Computed values

We ran GGA-PBEsol on AuInO₄Zn [R3m] and found that its a-axis lattice constant is 3.526 Å, its c is 25.25 Å, its density ρ is 8.083 g/cm^3 and its mean distance to the closest neighbouring atom is 2.076 Å.